DFT results

HSE06 hybrid DFT predicts that Sr4As2ClBr (P-1) (at 3 GPa) has a volume of 29.5 Å³ per atom. HSE06+D3 gives F (No. 64) a volume of 15.6 Å³ per atom. GGA-PBEsol predicts that Ge₇S₂SeTe₄ (No. 160) ((0001) plane strained biaxially by +0.8%) has a volume of 23.7 Å³ per atom. GGA-PBEsol predicts that MoMn₃S₄ (No. 215) (remark: doubtful) has a volume of 18.8 Å³ per atom. r²SCAN+SOC predicts that Hf₂Ge (No. 140) ((110) plane strained biaxially by +0.8%) has a volume of 19.4 Å³ per atom. r2SCAN meta-GGA predicts that Ca2La2Pd2CuAg (Cm) (at 0.5 GPa) has a volume of 25.1 Å³ per atom. PET-MAD-S 1.6 (machine-learned potential) gives Sr₂Pt₄SnGeSi₂ (No. 115) a volume of 19.8 Å³ per atom. SOGGA predicts that Lu₃In₃Se₂S₄ (No. 1) has a volume of 24.1 Å³ per atom.